Calculated properties

Formula & Case & Functional & Remark & Effective coordination number of Ga & Mean bond length of Ga [Å] & Effective coordination number of Zr & Mean bond length of Zr [Å] & Effective coordination number of Hf & Mean bond length of Hf [Å] \\
\hline
tetragonal (P42/nmc) Hf0.25Zr0.75O2 with Ga on 12.5% of the cation sites and compensating vacancies on 3.12% of the O sites & stress-free, one quasi-random Zr21Hf7Ga4O62 cell & r²SCAN+rVV10 & the tetragonal cell is distorted, and is tetragonal only on average & 4.3 & 1.895 & 6.6 & 2.145 & 6.7 & 2.134 \\